Calculated properties

α-quartz silica (space group P3221, No. 154), P substituting for O (P(O)) by r²SCAN (remark: this charge state isn't settled) -> local magnetic moment on the P atom in charge state +4, within its PAW sphere 0.42 Bohr magnetons